Crystal  Space group  Case  Theory  Remark  Result
hydroxylated monoclinic HfO2(001), with 7.6 bridging OH per nm², then modified (OH replaced by Br: 0.9 per nm²)  -  recoil ejection of Br from the surface, Br knocked outward at 0° to the surface normal, no atom higher, 1 Br-Hf bond to the substrate, 1.06 nm² supercell at 0 K  r2SCAN+rVV10 on r2SCAN geometries  not checked against measurements  energy to remove a neutral Br atom to infinity without relaxation 5.34 eV
BN  F-43m  interstitial Si  HSE  a lower state may be missing; the guest may have taken a host atom's site; this method missed its lab check on levels  free-to-bound emission linewidth at 300 K (hole capture in charge state 0) 0.81 eV
solid Mo(C4H7)(C5H5)(CO)2 (C4H7 has SMILES C=C([CH2-])C)  -  molecular crystal, space group P21/c, 4 formula units per primitive cell, hypothetical packing copied from the Cr analogue  rev-vdW-DF2  this method missed its lab check on differences between like compounds; probably too high, as the crystal has no thermal expansion or disorder  molar sublimation entropy Δ_subS_m(298 K, 1 bar) 208 J/(mol K)
amorphous InGaZnO_x (In/Ga/Zn molar ratio 3/1/1)  -  In atom (bonded to 5 O; 2.69 Å from the defect) at an O vacancy holding two H (charge +2; as one H on metal and a hydroxyl; the missing O was bonded to 2 In and 1 Ga; nearest metals Ga at 1.7 Å, In at 2.3 Å, In at 2.9 Å, In at 3.3 Å and Zn at 3.4 Å)  r²SCAN  such values missed their lab check, which had only other elements; a learned potential made the glass; includes a lasting rearrangement of the glass  ¹¹⁵In NMR quadrupolar coupling parameter C_Q -111 MHz; EFG asymmetry parameter η 0.52
acid-promoted Si-O bond cleavage of Si(CH₂OH)(OH)₂-OSiH₃ by H₃O⁺ in aqueous solution, a cluster model for low-k dielectrics and silane monolayers  -  microsolvated by 3 extra waters, 1 mol/L etchant, associative route  ωB97M-V/SMD//B3LYP-D4  this method missed its lab check; probably too high, as the hydronium must stay beside the bond  in vacuo electronic energy contribution to the free energy of activation at 25 °C -63.7 kJ mol⁻¹; continuum solvation term of the activation Gibbs energy ΔG‡ at 25 °C 70.0 kJ mol⁻¹; ΔZPE term of the free-energy barrier ΔG‡ at 25 °C 13.8 kJ mol⁻¹; thermal enthalpy term ΔH‡_therm of the Gibbs energy of activation at 25 °C -4.6 kJ mol⁻¹; −TΔS‡ at 25 °C 64.3 kJ mol⁻¹
amorphous InGaZnO_x (In/Ga/Zn molar ratio 1/1/4)  -  O atom (bonded to 1 In and 3 Zn; 3.81 Å from the defect) at interstitial H (charge -1; as H on metal; nearest metals Zn at 1.9 Å, In at 1.9 Å, Zn at 2.2 Å, Zn at 2.5 Å and Zn at 3.2 Å)  LAK on r2SCAN geometries  such values missed their lab check; a learned potential made the glass; usually not the lowest form at this charge; includes a lasting rearrangement of the glass  ¹⁷O quadrupolar coupling constant C_Q -2.31 MHz
vitreous Zr₂Al₂O₇  -  reaction Al-O + H2 → Al-H + H-O of one molecule with one Al-O bond, one typical bond, r(Al–O) = 1.73 Å, CN(attacked Al) = 4 O, CN(leaving O) = 2 Al + 1 Zr, θ at O = 117°, 130° relative to the bond  r2SCAN on r2SCAN+rVV10 geometries  not checked against measurements; a learned potential made the glass; other bonds change too; the search is unsure in glasses with a metal  reactant complex energy with respect to the isolated molecule and the empty glass 1.40 eV
protolytic elimination of CH₄ from SiI₂(CH₃)₂ + HI to form SiI₃CH₃ in the gas phase  -  -  PBE0-D3(BJ)//ωB97X-D3(BJ)  the same calculation in ωB97M-V missed its lab check on activation energies  H(TS) − H(separated reactants) at 298 K on the singlet (S = 0) surface 167.3 kJ mol⁻¹
an As vacancy near the interface of Al2O3 on As-terminated In0.5Ga0.5As(001)  -  1.1 Å into the In0.5Ga0.5As from interface 1, the upper As-terminated (001) face of In0.5Ga0.5As against Al2O3, at a site bonded to 1 Al + 1 Ga + 1 In  HSE  one site in one model; a charge may be bound only by the small cell  total spin moment in charge state 0 1 μ_B; d_min(Ga-In) across the vacancy, q = 0 2.98 Å; max. Hirshfeld spin per atom (In, q = 0) 0.15 μ_B
HF₂⁻-induced Si–C bond scission in Si(CH₃)(OH)₂–CH₃ (low-k OSG cluster model) in aqueous solution  -  microsolvated by 3 extra waters, 1 mol/L etchant, associative route  PBE0-D3(BJ)/SMD//B3LYP-D4  this method missed its lab check  ΔG‡ at 25 °C (maximum rise in G from the reactants or any prior minimum) 158.0 kJ mol⁻¹; common logarithm of the transition-state theory (TST) rate per bond per second in 1 molar etchant at 25 °C -14.9
monoclinic gallium oxide  -  interstitial gallium neighboring magnesium on the gallium site (Gaᵢ–Mg_Ga), charge +1, spin 1/2, on the Ga site with 6 O at a mean 2.00 Å, about C1 symmetry, nucleus: O with 3 Ga at 1.85 to 1.97 Å, 2.94 Å from the atom with the most spin  HSE  this charge is never the stable one  l = 1 component of the spin population in the atom's PAW sphere 0.059 electrons
TiCpCl3 adsorbed on Si-terminated C54-TiSi2(111) precovered with 3.7 N(CH3)2 per nm²  -  1.36 nm² surface supercell  optB88-vdW//rev-vdW-DF2  the same calculation in rev-vdW-DF2 missed its lab check on clean surfaces  adsorption energy E_ads (negative = bound) -0.85 eV; change in E_ads with respect to the pristine surface (positive = less strongly bound) -0.14 eV
P21/c HfO₂ with 12.5% of the cations replaced by Ce  -  -2% biaxial strain relative to the polar phase's (001) plane, lowest-energy orientation for this phase, one Hf₂₈Ce₄O₆₄ SQS cell  r2SCAN+rVV10  not checked against measurements; the monoclinic phase is strongly distorted  relative energy with respect to the ferroelectric Pca2_1 film -3.2 meV per formula unit
B diffusion along the Σ5 (001) twist grain boundary in fcc Rh  -  -  GGA-PBEsol  the same calculation in r2SCAN missed its lab check; may depend on the cell's width  relative energy of interstitial B, referenced to the most stable B state there 0.00 eV
amorphous InZnO_x (In/Zn = 1/1)  -  O atom (bonded to 3 In and 1 Zn; 2.76 Å from the defect) at an O vacancy (charge +2; the missing O was bonded to 2 In and 2 Zn; nearest metals In at 2.2 Å, Zn at 2.3 Å, Zn at 2.5 Å, In at 2.7 Å and Zn at 2.9 Å)  LAK on r2SCAN geometries  such values missed their lab check; a learned potential made the glass; includes a lasting rearrangement of the glass  ¹⁷O quadrupolar coupling constant C_Q -3.78 MHz
H transfer to the surface (SiH₃N(CH₃)₂* → SiH₂N(CH₃)₂* + H*) on the Si-terminated CoSi₂(111) slab with a preadsorbed Cl layer of 9.0 atoms nm⁻²  -  1.12 nm² surface supercell  harmonic transition-state theory on optB88-vdW//rev-vdW-DF2  the same calculation in rev-vdW-DF2 missed its lab check on clean surfaces' barriers; the surface itself rearranges; the layer rearranges into a higher form than its reference, and a lower one may exist; may include a further rebuilding of the surface; may be too fast, as any rise to the separated fragments isn't counted  log10(kf/s⁻¹) at 200 °C 0.5; log10(kf/s⁻¹) at 300 °C 2.4; log10(kf/s⁻¹) at 400 °C 3.7; decadic logarithm of the reactive sticking coefficient at 300 °C in the absence of blocking by the layer -9.2
Co  Fm-3m  (5 -1 1) surface, unreconstructed, vicinal to (100)  LDA on rescaled PBEsol geometries  not checked against measurements  work function φ 4.9 eV
reaction Al(C₂H₅)I* → AlI* + C₂H₅* on Al/Cu-terminated η2-CuAl(001) (axes b < c < a)  -  -  harmonic transition-state theory on r2SCAN+rVV10//rev-vdW-DF2  the same calculation in rev-vdW-DF2 missed its lab check on barriers  log10(kf/s⁻¹) at 200 °C 4.9; log10(kf/s⁻¹) at 300 °C 6.1; log10(kf/s⁻¹) at 400 °C 7.0; log10 of the reverse rate constant in s⁻¹ at 300 °C, per site at unit coverages 6.0
reaction SiI₃N(C(CH₃)(NCH₃))(CH₃)* → Me-amd* + SiI₃* on Ni/Si-terminated NiSi(010) (axes b < a < c)  -  Me-amd: N,N'-dimethylacetamidinate  r2SCAN+rVV10//rev-vdW-DF2  the same calculation in rev-vdW-DF2 missed its lab check; a lower, chelated state may have been missed; the path may rise further; only an estimate, as no saddle converged; further bonds break past the saddle  ETS − EIS, with the adsorbed reactant as initial state 0.49 eV
short-circuited Mo(110)/Pca2_1-ZrO₂(001)/Mo(110) heterostructure  -  8 cation planes thick, bcc Mo strained to fit the film, abrupt single-domain model, polarization counted from cubic fluorite, with 1/2 F added for each outermost cation at its top interface, polarized away from the top interface  PBEsol on r2SCAN+rVV10 geometries  not checked against measurements  out-of-plane electric field in the film (negative when opposite to the polarization) -0.2 MV/cm
amorphous InGaO_x (In/Ga = 1/2)  -  O atom (neighbours Ga at 1.84 Å (which has 4 O), In at 2.10 Å (5 O), In at 2.12 Å (6 O); 3.93 Å from the defect) at an O vacancy holding one H (charge 0; as H on metal; the missing O was bonded to 1 In and 2 Ga; nearest metals Ga at 1.7 Å, Ga at 1.9 Å, Ga at 3.0 Å, Ga at 3.2 Å and In at 3.3 Å)  HSE06 on r2SCAN geometries  not checked against measurements; a learned potential made the glass; it may ionize in a larger cell; this form is never the stable one in HSE06  isotropic hyperfine interaction constant of the ¹⁷O nucleus -58.6 MHz; ¹⁷O hyperfine principal value (smallest in magnitude) -50.1 MHz; oxygen-17 principal hyperfine parameter A of intermediate magnitude -50.5 MHz; ¹⁷O hyperfine principal value (largest in magnitude) -75.1 MHz
zirconium carbide  Fm3̄m, no. 225  Sb impurity, rich limits from the elemental reference phases or the onset of spontaneous vacancy formation, neglecting secondary compound phases  r²SCAN  this method missed its lab check; this route is in doubt  activation energy for Zr-vacancy-mediated diffusion at equilibrium under Zr-rich conditions, referenced to the most stable site 11.57 eV; C-rich equilibrium activation enthalpy of diffusion via V_Zr, with its most stable site as the zero of energy 8.83 eV
polar orthorhombic ZrO₂ (space group Pca2₁)  -  (011) film, biaxial strain ε = -1%, uniform switching, tetragonal pathway  r²SCAN  the same calculation in r2SCAN+rVV10 missed its lab check; real films switch at far lower fields  forward intrinsic coercive field (maximum-slope estimate from the switching path) 10.5 MV/cm; theoretical intrinsic coercivity from the steepest slope of the polarization-reversal path, backward 10.2 MV/cm
amorphous InZnO_x (In/Zn = 1/2)  -  O atom (bonded to 1 In and 3 Zn; 3.56 Å from the defect) at an O vacancy (charge 0; the missing O was bonded to 2 In and 2 Zn; nearest metals In at 1.7 Å, Zn at 2.1 Å, Zn at 2.4 Å, In at 2.6 Å and Zn at 3.2 Å)  r²SCAN  such values missed their lab check; a learned potential made the glass; it may ionize in a larger cell  ¹⁷O quadrupolar coupling constant C_Q -2.22 MHz; EFG asymmetry parameter η 0.43